Simulation summary

A neutral vacancy on the carbon sublattice (V_C) (next to 1 Mo, 1 Nb and 4 Ti) in Ti6NbMoC4 in R3m, no. 160 (24-atom cell, from the pure elements) was studied in PET-MAD-S 1.6 (machine-learned potential), where its formation energy E_f equals 2.96 eV.
The (110) surface of Li2CaI4 in C2/m (8.6 Å film) was studied in PBEsol, where its VBM depth below vacuum equals 6.51 eV.
TiCoGe2 in P4/nmm was studied in PBEsol, where its C33 equals 220.2 GPa, its C44 equals 93.54 GPa, its isotropic Poisson ratio (VRH) equals 0.246, its longitudinal sound velocity vl (polycrystalline) equals 5.864 km/s, its aggregate shear-wave velocity VS equals 3.401 km/s and its ΘD (elastic) equals 465.9 K.
Ca2GaAl2 in C2/m, no. 12 was studied in LDA, where its DOS within ~0.4 eV of EF equals 0.486 states/eV per atom.
Within HSE06, a (100)-oriented film of CaCo4As2 (about 14 Å thick (on the ordered crystal's own axes), with Bi for the outermost As) (remark: doubtful) is found to have a workfunction of 4.01 eV.
Within WC, the (1 0 0) face of CaNiPN in P4/nmm, no. 129 (10.9 Å film) (remark: doubtful: it includes the strain energy of another functional's geometry) is found to have a γ_surf of 1.37 J/m2.
CsRbHgTe in F-43m, no. 216 was studied in PBE0, where its calculated maximum gap around the Fermi energy equals 3.060 eV and its calculated HOMO-LUMO gap equals 3.060 eV.
Within LDA, the (1 0 0) face of Ca2Al3 in Fdd2, no. 43 (12.7 Å film) is found to have a DOS within ~0.2 eV of EF of 0.671 states/eV per atom.
Within PBEsol, F substituting for O in CaWO4 in I41/amd (1 in 24) is found to have a M_tot per cell of 1 Bohr magnetons.
Within r2SCAN, a neutral vacancy on the nickel sublattice (V_Ni) in NbNiSi in Imma, no. 74 (36-atom cell, from the pure elements) is found to have a formation energy E_f of 2.25 eV.
Mn5Te6 in R-3, no. 148 was studied in PBEsol (remark: doubtful), where its DOS within ~0.4 eV of EF equals 0.896 states/eV per atom.
Within HSE06, the (10-11) face of Ag4In in R-3m, no. 166 (7.7 Å film) is found to have a DOS within ~0.2 eV of EF of 0.298 states/eV per atom.